According to rev-vdW-DF2 with spin-orbit coupling, the HfSe₂/Al₂Se₃ heterobilayer with polar α-In₂Se₃-type Al₂Se₃ ((1×1)/(1×1) heterostructure, polar layer lattice-matched by strain and polarized away from the HfSe₂ on its six-coordinate side) (remark: not checked against measurements) has a valence band offset (HfSe2's edge minus the polar layer's) of 1.050 eV, a valence band edge of HfSe2 relative to the vacuum below the polar layer of -3.698 eV, a conduction band offset (HfSe2's edge minus the polar layer's) of -0.268 eV and a conduction band edge of HfSe2 relative to the vacuum below the polar layer of -3.419 eV.
According to r2SCAN molecular dynamics, one impact of a neutral 25 eV Ar atom on hydroxylated m-HfO₂(001) (7.6 bridging OH nm⁻²) (incident along the normal, aimed at a point 0.1 Å from the highest Hf atom, on a line that passes 1.83 Å from O at the top and 1.78 Å from O 0.3 Å below the top, slab at 0 K, depths below the host's highest atom, negative above it) (remark: one trajectory, not a mean) has a kinetic energy of the slab (at 38.9 fs) of 9.69 eV, a kinetic energy of the slab (at 47.9 fs) of 8.98 eV, a kinetic energy of the slab (at 56.9 fs) of 7.18 eV, a kinetic energy of the slab (at 65.9 fs) of 5.83 eV, a kinetic energy of the slab (at 74.9 fs) of 5.06 eV and a kinetic energy of the slab (at 115 fs) of 4.77 eV.
At the RPBE level, VN [Fm-3m] (in tension along [110], other stresses relaxed) (remark: not checked against measurements; in r2SCAN the structure is unstable, or nearly so, even before it's strained; earlier instabilities weren't tested) shows an engineering tensile strain at the peak stress of 37.5 %.
According to r2SCAN ΔSCF on r2SCAN+rVV10 geometries, a C atom (in a molecule with no bond to the surface; bonded to 3 H and N; one of 6 alike) of intact adsorbed SiH(NMe2)3 on am-SiO₂ with a surface OH concentration of 4.1 per nm² (adsorbed at a surface density of 0.69 × 10¹⁴ per cm²) (remark: not checked against measurements; one small patch, and a learned potential made the glass; the surface is metastable, as it has a lower form) has a core-level C 1s binding-energy shift (relative to C bonded to 3 H and N in gaseous SiH(NMe2)3) of -0.04 eV.
According to r2SCAN molecular dynamics, the recoil ejection of SiH3 from the surface of H-terminated Si(111) (one H per surface Si) after addition of 3.5 HCl per nm² (SiH₃ group with 1 Si–Si back-bond and its Si at 0.89 Å below the outermost atom, launched as a whole along the outward normal, 1.15 nm² surface cell, T = 0 K) (remark: this method missed its lab check on differences between elements' cohesive energies; the threshold for a recoil of one of its atoms alone could be quite different) has a threshold recoil energy of 3.88 eV and a ratio of the threshold recoil energy to the frozen-atom removal energy of 1.28.
According to LAK on r2SCAN geometries, an O atom (bonded to 1 In, 1 Ga and 2 Zn at 1.88 to 2.20 Å) in amorphous InGaZnO₄ quenched at 3 K/ps (pristine, quenched model 6) (remark: such values missed their lab check; a learned potential made the glass) has a quadrupole coupling C_Q of ¹⁷O of 1.50 MHz.
According to DD-PBE0 on HSE06 geometries, a complex of a fluorine substitutional on oxygen and a magnesium substitutional on aluminum in alpha-Al₂O₃ (charge -1, spin 1/2, about C1 symmetry, nucleus: O with 4 Al at 1.85 to 1.98 Å, 1.87 Å from the atom with the most spin) (remark: this charge is never the stable one) has an isotropic ¹⁷O hyperfine coupling a of -97.9 MHz, an axial ¹⁷O hyperfine coupling b (A∥ = a + 2b) of -5.25 MHz, a quadrupole coupling eQVzz/h of ¹⁷O of 2.20 MHz and a net spin on the atom (in its Voronoi cell) of 0.062 electrons.
According to ωB97M-V/SMD//B3LYP-D4, the first intermediate in the cleavage of the Si–O bond of the SiO₂ cluster model SiF₃-OSiH₃ by HF in aqueous solution (2 further explicit waters, etchant at 1 mol/L, associative path; at this point: adduct) has a Si-O Wiberg bond order (bond to the leaving group) of 0.65, an intrinsic atomic orbital charge on the central Si of 2.06 e and an intrinsic atomic orbital charge on the leaving O of -0.99 e.
At the optB88-vdW//rev-vdW-DF2 level, the reaction Mo(PhEt)2* → Mo(PhEt)* + PhEt* on Mo(321) precovered with 9.0 NH per nm² (1.67 nm² cell, PhEt: ethylbenzene) (remark: the same calculation in rev-vdW-DF2 missed its lab check on clean surfaces' barriers; the saddle has no imaginary mode on a rigid slab; the layer rearranges into a higher form than its reference, and a lower one may exist; the search may have missed a lower arrangement of the layer; getting through the layer probably has a higher barrier; it binds differently on the clean surface) shows an energy of the transition state less that on the clean surface, both relative to the gas of 4.72 eV.
At the LC-ωPBE-D3(BJ)/SMD//B3LYP-D4 level, neutral Si–O bond hydrolysis in Si(OSiH₃)₂F–OSiH₃ (SiO₂ cluster model) in water (associative pathway in pure water, 3 extra explicit H2O) (remark: this method missed its lab check) shows a Gibbs energy of the fourth intermediate relative to the separated reactants (adduct, 25 °C) of 49.6 kJ/mol.
At the transition-state theory on r2SCAN+rVV10 level, an isolated W adatom on Ir(111) under 1.5% biaxial tensile strain (remark: not checked against measurements) shows a rate per path of hopping in the easiest direction (25 °C) of 9.9 s⁻¹, a rate per path of hopping in the easiest direction (100 °C) of 2000 s⁻¹, a rate per path of hopping in the easiest direction (250 °C) of 850000 s⁻¹ and a rate per path of hopping in the easiest direction (400 °C) of 2.4e+07 s⁻¹.
According to transition-state theory with Eckart tunneling on r2SCAN-D4//ωB97X-D3(BJ), the protolytic elimination of HCl from Ta(OH)₃Cl₂ + H₂O to form Ta(OH)₄Cl in the gas phase (remark: the same calculation in ωB97M-V missed its lab check on rates) has a log10 of the rate constant in cm³ molecule⁻¹ s⁻¹ (100 °C, high-pressure limit) of -13.3, a log10 of the rate constant in cm³ molecule⁻¹ s⁻¹ (200 °C, high-pressure limit) of -13.3, a log10 of the rate constant in cm³ molecule⁻¹ s⁻¹ (300 °C, high-pressure limit) of -13.3 and a log10 of the rate constant in cm³ molecule⁻¹ s⁻¹ (400 °C, high-pressure limit) of -13.2.
At the PBE0-D3(BJ)/SMD//B3LYP-D4 level, the aqueous oxidation of the Si-H bond of Si-H on the dimer of a nine-atom cage cut from Si(100) and capped with H (a cluster model of silicon) by H2O2 with NH3 (stepwise oxidation by 1 molar preassociated etchant with 3 added explicit waters) (remark: this method missed its lab check) shows a Gibbs energy barrier at 25 °C (largest rise from the reactants or any minimum reached first) of 97.5 kJ/mol and a log10 of the Eyring rate per bond in s⁻¹ (25 °C, 1 mol/L of preassociated etchant) of -4.3.
At the CCSD(T)//ωB97X-D3(BJ) level, the gas-phase ligand-exchange reaction TiH₃I + SiH₄ → TiH₄ + SiH₃I (remark: not checked against measurements; the saddle lies below the separated products; its basis overbinds saddles with such heavy atoms, so the barrier is probably too low) shows an activation enthalpy at 298 K (from separated reactants, singlet path) of 71.3 kJ/mol.
According to GGA-PBEsol, a nitrogen substitutional on tellurium in ZnTe (net charge -1 e) has a distance from N to Zn (the 4 nearest Zn) of 1.98 Å and a stretching force constant between N and Zn (the 4 nearest Zn) of 6.2 eV/Å².
According to HISS, an O vacancy near the interface of nitrided SiO2 on the polar faces of 4H-SiC (2.0 Å into the amorphous SiO2 from interface 1, the Si face, (0001), of 4H-SiC against nitrided SiO2, at a site bonded to 2 Si) (remark: one site in one model; the carrier is trapped on other atoms nearby; its rebonding leaves an atom further out short of a bond; the same calculation in HSE06 missed its lab check) has a transition level above valence band of 4H-SiC (+2/+1) of 1.60 eV and a transition level above valence band of 4H-SiC (+1/0) of 2.65 eV.
At the HSE level, a complex of a beryllium substitutional on aluminum and a carbon substitutional on nitrogen in AlN (charge +1, spin 1/2, about Cs symmetry, nucleus: Al with 3 N at 1.86 to 1.88 Å and 1 C at 1.94 Å, 1.94 Å from the atom with the most spin) (remark: this charge is never the stable one; the isotropic part lacks core polarization) shows an isotropic ²⁷Al hyperfine coupling a of -21.1 MHz and an axial ²⁷Al hyperfine coupling b (A∥ = a + 2b) of -0.45 MHz.
According to RPBE, Mo₅Si₃ [I4/mcm] (W₅Si₃-type, uniaxial tension along [110], other stress components relaxed) (remark: past the first instability in r2SCAN) has a true tensile stress (at 12.5% tensile strain) of 23.9 GPa, a true tensile stress (at 15% tensile strain) of 25.1 GPa, a true tensile stress (at 17.5% tensile strain) of 25.5 GPa, a true tensile stress (at 20% tensile strain) of 25.5 GPa, a true tensile stress (at 22.5% tensile strain) of 25.3 GPa and a true tensile stress (at 25% tensile strain) of 24.6 GPa.
According to HSE, a cobalt substitutional on magnesium in MgO (charge 0, spin 3/2, about D2h symmetry, nucleus: Co with 6 O at 2.12 to 2.13 Å, part of the defect and with the most spin) (remark: transition-metal guests' couplings missed their lab check; the orbital term is left out, and may be large) has a principal ⁵⁹Co hyperfine value (smallest in size) of -121 MHz, a principal ⁵⁹Co hyperfine value (middle in size) of -151 MHz, a principal ⁵⁹Co hyperfine value (largest in size) of -234 MHz and a core-polarization part of the isotropic ⁵⁹Co hyperfine coupling of -233 MHz.
At the r²SCAN level, a complex of a chlorine substitutional on oxygen and a strontium substitutional on zirconium in monoclinic ZrO₂ [P2₁/c] (charge +3, on the O site with 3 Zr at 2.05 to 2.16 Å, atom: Sr with 7 O at 2.24 to 2.82 Å and 1 Cl at 3.09 Å, part of the defect) shows a Bader charge of Sr (ground state) of 1.61 e.
At the RPBE//r2SCAN+rVV10 level, the reaction Al(dmae)* + 2 F* → Al vacancy + AlF2(dmae)(g) (dmae = 2-dimethylaminoethoxide) at a top Al atom (originally bonded to 5 F) on α-AlF3(01-12) at its fivefold site (1.92 nm² cell) (remark: not checked against measurements) shows a desorption energy of the etch product of 2.19 eV.
According to rev-vdW-DF2 with HSE06 band edges, a carbon substitutional on magnesium in ordered Mg₀.₁₂₅Zn₀.₈₇₅Se [F4̄3m] (ordered alloy, elemental reference states for all atomic chemical potentials) (remark: not checked against measurements) has a formation energy with Fermi level in mid gap of 7.07 eV and a most stable charge with Fermi level in mid gap of 0.00 e.
According to r2SCAN+rVV10, a C atom (bonded to H, 2 C and Ru; one of 5 alike) of intact adsorbed RuCpEt(CO)2 on bare TiN(100) (coverage 0.86 per nm²) has a bond length C-H of 1.08 Å, a bond length C-C of 1.42 Å, a bond length C-Ru of 2.31 Å and a height above the adsorbate-free surface's top heavy atom of 4.6 Å.
According to rev-vdW-DF2//r2SCAN+rVV10, the reaction Co(acnac)* + Hacnac(g) → Co(acnac)2* + H* (on O) (acnac = 4-iminopent-2-en-2-olate) at a top Co atom (originally bonded to 5 O) on bare CoO(100) (1.42 nm² cell) (remark: not checked against measurements; another spin state is close in energy; its electronic state is in doubt) has a reaction energy of the ligand's uptake of -1.88 eV.
At the RPBE on r2SCAN geometries level, a chromium substitutional on silicon in RuSi [Pm3̄m] (chemical potentials bounded by the elemental phases or spontaneous vacancy formation, competing compounds not considered) (remark: not checked against measurements) shows a solution energy (Ru-rich, Cr from bulk Cr) of 0.39 eV and a solution energy (Si-rich, Cr from bulk Cr) of 0.86 eV.
At the r²SCAN level, a complex of a sulfur substitutional on oxygen and a vacancy on the gallium sublattice in monoclinic Ga₂O₃ (CN(Ga site) = 4 O at 1.84 Å on average, CN(O site) = 3 Ga at 1.87 Å on average, total moment 1 μ_B in the +2 charge state and 0 μ_B in the +1 charge state, using the metastable structure of the +1 charge state) (remark: it has rearranged away from the named sites; one charge is never the lowest (negative U); the same atoms are lower as another defect; the host also self-traps holes; from an extrapolated curve; such barriers missed their lab check, and real ones can be far lower) shows a classical capture barrier from the configuration-coordinate curves (hole capture at charge +1) of 0.11 eV and a Marcus capture barrier (hole capture at charge +1) of 0.10 eV.
According to rev-vdW-DF2, the reaction Al(EtCp)(CH3)* → Al(CH3)* + (EtCp)* on Al-terminated Ni2Al3(10-11) (remark: this method puts whole depositions too far uphill; an adsorbate's ring lies on the surface, and has nearly left its metal) has a reaction energy (each species adsorbed separately) of -0.94 eV.
At the rev-vdW-DF2 level, the dissociation of adsorbed HCHO into adsorbed HCO and H on CH₂CHCH₂-precovered Ru(0001) (2.9 CH₂CHCH₂ per nm²) (1.02 nm² surface supercell) shows a C-H distance in the transition state (breaking bond) of 1.61 Å, a magnitude of the transition state's imaginary frequency (rigid slab) of 632 cm-1, a net Bader charge on the adsorbate in the transition state of -0.70 e and a zero-point correction to the forward barrier of -0.09 eV.
At the r²SCAN level, an In atom (bonded to 5 O; 3.74 Å from the defect) at an O vacancy with one H 3.9 Å away (charge -1; as H on metal; the missing O was bonded to 2 In and 1 Zn; the metals nearest to the vacant site are Ga at 1.1 Å, Zn at 1.8 Å, Zn at 2.0 Å, In at 3.3 Å and Zn at 3.4 Å) in amorphous InGaZnO_x (In/Ga/Zn molar ratio 3/1/1) (remark: such values missed their lab check, which had only other elements; a learned potential made the glass; it may ionize in a larger cell; metals trap two of the electrons, and in HSE06 such forms are almost never as stable as charge +1) shows a quadrupole coupling C_Q of ¹¹⁵In of 307 MHz and a field-gradient asymmetry η of 0.54.
According to r2SCAN+rVV10, one F atom on free-standing graphene with a trivacancy (at the transition state for permeation) has a harmonic wavenumber of the guest with the sheet held still (highest mode) of 844 cm-1 and a harmonic wavenumber of the guest with the sheet held still (2nd highest mode) of 419 cm-1.
At the HSE level, a carbon-vacancy complex in Ge (most favourable atomic arrangement for each defect charge) (remark: the spin is unsure) shows a relaxation volume (charge -1, Fermi level at the valence band top) of -31.4 Å³, a relaxation volume (charge -1, Fermi level at the conduction band bottom) of -39.6 Å³, a slope of the formation energy with tensile biaxial strain in the (001) plane (charge -1, Fermi level at the valence band top) of 185 meV/%, a slope of the formation energy with tensile strain under uniaxial stress along [110] (charge -1, Fermi level at the valence band top, minimum over orientations) of 40 meV/% and a slope of the formation energy with tensile strain under uniaxial stress along [110] (charge -1, Fermi level at the valence band top, maximum over orientations) of 141 meV/%.
According to ωB97M-V/SMD//B3LYP-D4, the aqueous Ga(NH₂)₂(NH₃)-NHGa(NH₂)₂(NH₃) + HF + H₃O⁺ reaction (Ga–N cleavage, GaN cluster model) (3 additional explicit water molecules, 1 M preassociated etchant, incoming ligand binds to the metal first) (remark: this method missed its lab check; the metal has fewer neighbors than in many solids, so may react far more easily than its film; the metal may hold too few waters; ωB97M-V's barriers on metals are below measured ones; forms with a further bridge, which can be much lower, were left out) has a gas-phase electronic part of the Gibbs energy barrier at 25 °C of 112.0 kJ/mol, a continuum solvation part of the Gibbs energy barrier at 25 °C of -38.0 kJ/mol, a zero-point part of the Gibbs energy barrier at 25 °C of -5.8 kJ/mol, a thermal enthalpy part of the Gibbs energy barrier at 25 °C of -0.3 kJ/mol and an entropic (-TΔS) part of the Gibbs energy barrier at 25 °C of -0.9 kJ/mol.